First-principles data

According to PBEsol+DMFT, cubic AlCoMn₂ (F4̄3m) (+4.5% shear deformation between [110] and [001]) has a largest lasting magnetic moment of any d shell in the paramagnetic regime of 3.155 μ_B and a largest instantaneous d-shell magnetic moment of 3.412 μ_B.
At the r2SCAN meta-GGA level, triclinic ordered Al₁.₅In₀.₅SSe₂ (P1) shows a static k value of 9.6.
According to r2SCAN meta-GGA, orthorhombic CaRh₂Sn₂ (Fmmm) has an average DOS within approximately ±0.4 eV of the Fermi level of 0.413 states/eV per atom and a highest zone-center phonon frequency of the computed cell of 233.9 cm-1.
According to GGA-PBEsol, ilmenite-type sodium manganese trichloride (-1.5% biaxial strain parallel to (112̄0)) (remark: without LO-TO splitting) has a highest Γ-point phonon frequency of 247 cm-1.
According to HSE06 hybrid DFT, cubic AgGaSr₂ (Fm3̄m) (remark: doubtful: it includes the strain energy of another functional's geometry) has a formation energy from the elements of -0.25 eV per atom.
According to DFT-LDA, WPtAl (P4/nmm) has a calculated energy gap of 0.00 eV.
According to SCAN, orthorhombic nickel monosilicide (NiSi) (Pmmn) (+3.38% shear deformation between [001] and [010]) has an average DOS within approximately ±0.2 eV of the Fermi level of 0.256 states/eV per atom, a ⟨vF⟩ of 6.083 10⁵ m/s, an energy relative to the unstrained structure of 5.145 meV atom⁻¹ and a τ_shear of 4.518 GPa.
According to PET-OMat-S (machine-learned potential), orthorhombic SbSeZn (Pmn2₁) (remark: doubtful: it relaxed to a cell whose proportions differ from the given one's by over 8%) has a V/N of 24.0 Å³/atom.
According to GGA-PBEsol, EuGe2-type barium disilicide (P = 2 GPa) (remark: doubtful) has a ⟨vF⟩ of 5.832 10⁵ m/s.
According to DFT-LDA, tetragonal ordered Cs₀.₅Rb₀.₅LiS (P4mm) has a direction-averaged hole mass mh (harmonic mean) of 1.030 m_0.
At the r2SCAN meta-GGA level, trigonal BrH₂K₃ (P3̄m1) shows a D_calc of 2.014 g/cc, an average nearest-neighbor distance of 2.970 angstrom, an a-axis length of 4.254 angstrom, a unit cell dimension c of 10.48 angstrom and a mean Br-site bond distance (CN = 6) of 3.219 angstrom.
According to MS1, monoclinic Nb₂Ta (C2/m) (+0.5% [100] uniaxial strain) has a V/N of 17.7 Å³/atom.
According to GGA-PBEsol, tetragonal Au₃Mg₂Y₂Zn (I4mm) has a lowest optical phonon frequency at Γ (imaginary shown as negative) of 43.46 cm-1.
According to r2SCAN meta-GGA, NiCu3Ag (Cm) has a V/N of 12.4 Å³/atom.
According to GGA-PBEsol, rhombohedral MgS₇Zn₆ (R3m) has a lowest optical phonon frequency at Γ (imaginary shown as negative) of 32.96 cm-1, a mean κ_lat (T = 300 K) of 20.29 W m-1 K-1, a lattice thermal conductivity κ⊥ (normal to c) at 300 K of 22.30 W m-1 K-1 and a directionally averaged lattice thermal conductivity at 300 K without isotope scattering of 21.63 W m-1 K-1.
According to PBEsol+DMFT, tetragonal P₂Ru₂Y (I4/mmm) (+1.12% shear deformation between [100] and [001]) has a largest lasting magnetic moment of any d shell in the paramagnetic regime of 0.062 μ_B, a largest instantaneous d-shell magnetic moment of 1.441 μ_B and a ratio of the quasiparticle effective mass to the band mass of 1.072.
According to PET-OMat-S (machine-learned potential), rhombohedral NZnZr₂ (R3̄m) has a V/N of 16.3 Å³/atom.
At the r2SCAN meta-GGA level, orthorhombic B₅N₃P₂ (Imm2) shows a calculated energy gap of 0.40 eV.
At the rigid-ion Morse (force field) level, orthorhombic ordered Sn₀.₅Ge₀.₅O₂ (Pmmm) (remark: without LO-TO splitting) shows a highest Γ-point phonon frequency of 940 cm-1.
According to HSE06 hybrid DFT, titanite-type CaGe2O5 (C2/c) (-1% biaxial strain in the (001) plane) has a calculated energy gap of 4.74 eV.
At the CHGNet 0.3.0 (machine-learned potential) level, hexagonal Sc₃Sn (P6₃/mmc) (remark: without LO-TO splitting) shows a highest Γ-point phonon frequency of 176 cm-1.
At the BEEF-vdW level, Lu2ZnIn (I4/mmm) shows a V/N of 23.7 Å³/atom.
At the HSE06 hybrid DFT level, trigonal CaF₆InV (P312) shows a V/N of 18.4 Å³/atom.
According to r2SCAN meta-GGA, rhombohedral CrF₆Rb (R3̄) ((0001) biaxial strain, ε∥ = -3.6%, ε⊥ = 0) has a largest single-site spin moment (m_max) of 0.907 μ_B, an energy relative to the unstrained structure of 7.284 meV atom⁻¹ and an avg. in-plane stress (+ = tension) of -2.526 GPa.